Simulation summary

With r2SCAN, intrinsic part, bands filled at 300 K, we obtain for HfZr4N5 (hafnium zirconium nitride) (space group R-3m, #166) a spin Hall conductivity (r2SCAN) of -59 ħ/e S/cm and a σ_SH (r2SCAN, spin ∥ spin current) of 42 ħ/e S/cm.